Simulation summary

Compound; Symmetry; Case; Functional; Remark; Result; observed
triclinic ordered GaSe0.25S0.75; P1; Hg substitutional on Ga (Hg(Ga)) (site 2 of 4), 1-in-16 replacement; PBE+rVV10L; doubtful: it includes the strain energy of another functional's geometry; ΔE_sub 1.7 eV; -
sudburyite (PdSb); P63/mmc; (11-20) surface, 6.1 Å film; optB88-vdW; -; calculated Eg 0.0 eV; bulk PdSb (B8_1, P63/mmc): band gap 0 eV (a metal, no gap)
orthorhombic boron nitride; Fmm2; 2D sheet, 1-layer slab; DFT-LDA; -; electron affinity χ 1.5 eV; BN (cubic, F-43m): electron affinity -0.3 eV
(111) cubic iron surface; Im-3m; t_film = 12.7 Å; DFT (PBEsol); -; net spin moment 2.1 μ_B/atom; -
(110) tetragonal ordered Cs0.5K0.5F surface; P4/mmm; t_film = 11.4 Å; r2SCAN+D3(BJ); -; electron affinity χ 0.3 eV; -
hexagonal Mg2PCl; P-6m2; -; hybrid DFT (HSE06); -; "calculated largest energy gap near the Fermi level 2.034 eV; calculated occupied-unoccupied gap 2.034 eV"; -
rhombohedral intermetallic AgAu; R-3m; Cd substitutional on Ag (Cd(Ag)), 1-in-16 replacement; optB88-vdW; doubtful: it includes the strain energy of another functional's geometry; ΔE_sub -0.3 eV; -
monoclinic carbon; C2/m; neutral monovacancy (Vac(C)) (site 2 of 2), 36-atom host supercell; rev-vdW-DF2; -; "mean outward displacement of first-shell atoms from the defect site 0.048 Å; greatest distance moved by any host atom 0.077 Å"; -
MgZn5O6; Cm; N substituting for O (site 5 of 6), 16.7% N; DFT (PBE); -; "unit cell dimension a 17.13 Å; cell length b 3.243 Å; cell length c 5.323 Å; average distance from the dopant site to its 4 nearest neighbors 1.975 Å; volume change per atom -0.390 %"; -
orthorhombic platinum nickel silicide Pt4Ni2Si3; Amm2; -; DFT (r2SCAN); -; density of states within about 0.4 eV of the Fermi energy 0.222 states/eV per atom; -
Al2GaPAs2; Imm2; (100) surface, 4.0 Å film; HSE06@PBE; -; ionisation energy 6.0 eV; -
monoclinic Li5PCl2; P2/m; -; MACE-MPA-0 (machine-learned potential); -; elastic Debye temperature θD 318.0 K; -
rhombohedral ordered Mg0.5Zn0.5O; R3m; -; MACE-MPA-0 (machine-learned potential); -; formation energy -2.2 eV per atom; -
α-titanium trichloride; R-3; 2D sheet, 1-layer slab; PBE+D3(BJ); -; vacuum work function 5.2 eV; -
Ti3CN2; P-3m1; B substituting for N, 5.56% B; DFT (PBE); -; density of states within about 0.4 eV of the Fermi energy 0.350 states/eV per atom; -
(110) L10 NiCu surface; P4/mmm; t_film = 7.1 Å; DFT-LDA; doubtful: it includes the strain energy of another functional's geometry; specific surface energy 2.4 J/m^2; -
zinc-blende Si0.5Ge0.5; F-43m; Ga substitutional on Si (Ga(Si)), 1-in-16 replacement; DFT (r2SCAN); doubtful: it includes the strain energy of another functional's geometry; ΔE_sub 0.1 eV; -
tetragonal intermetallic TaNiAl2; I-4m2; -; EAM (force field); doubtful: it relaxed to a cell whose proportions differ from the given one's by over 8%; lowest optical-branch frequency at the BZ center (negative for an imaginary mode) 126.5 1/cm; -
geikielite (magnesium titanate); R-3; (0001) facet, t_film = 4.6 Å; r2SCAN+rVV10; -; specific surface energy 1.4 J/m^2; -
orthorhombic indium gallium phosphide In2GaP3; Imm2; neutral antisite Ga on the P sublattice (Ga(P)) (next to 2 Ga and 2 In), 30-atom host supercell; DFT (r2SCAN); -; "mean outward displacement of first-shell atoms from the defect site 0.060 Å; greatest distance moved by any host atom 0.122 Å"; -
(11-20) hexagonal intermetallic MgLu surface; P-6m2; t_film = 6.5 Å; DFT (PBEsol); -; density of states within about 0.2 eV of the Fermi energy 1.642 states/eV per atom; -
WTiV2O8; Pm; -; DFT-LDA; -; calculated Eg 0.0 eV; -
TiRuO4; I41md; (110) surface, 6.9 Å film; DFT (r2SCAN); -; vacuum work function 6.5 eV; -
(100) tetragonal InGa2P2Sb surface; I-4m2; t_film = 8.2 Å; DFT (PBEsol); -; electron affinity χ 4.1 eV; -
rhombohedral Zn2SnSiO6; R3; -; DFT (PBEsol); -; "polycrystalline longitudinal sound velocity 7.488 km s⁻¹; transverse acoustic velocity vT in polycrystalline form 4.029 km s⁻¹; elastic Debye temperature θD 624.4 K"; -
orthorhombic PAsO4; Pnma; Si substitutional on P (Si(P)), 1-in-8 replacement; r2SCAN+D3(BJ); -; "total spin moment per cell 1 Bohr magnetons; maximum atom-resolved spin moment 0.604 Bohr magnetons"; -
HfTiS4; Pc; -; DFT (PBEsol); doubtful: the gap is so narrow that the bands may be inverted; electron effective mass m* 0.88 m0; -
monoclinic ordered Ge0.5Si2.5N4; Pm; neutral N interstitial (N(i)), 28-atom host supercell; DFT (PBEsol); -; "calculated largest energy gap near the Fermi level 1.911 eV; calculated occupied-unoccupied gap 0.837 eV"; -
orthorhombic In3GaPSb3; Pmm2; -; PET-OMAD-S (machine-learned potential); -; formation energy -0.1 eV per atom; -
MnBi; -; (10-10) film, about 11 Å thick, with As for the outermost Bi; DFT (r2SCAN); -; "density of states within about 0.2 eV of the Fermi energy 0.394 states/eV per atom; degree of spin polarisation around EF -2.64 %; maximum atom-resolved spin moment 3.902 Bohr magnetons"; -
MgHgSeTe; P3m1; (11-20) surface, 4.4 Å film; DFT (PBEsol); -; "average nearest-neighbour interatomic distance 2.587 Å; geometric slab thickness excluding atomic radii 2.943 Å; minimum nearest-neighbour distance 2.522 Å"; -
(0001) D019 Ni3Sn surface; -; t_film = 8.4 Å; WC; doubtful; density of states within about 0.2 eV of the Fermi energy 0.921 states/eV per atom; -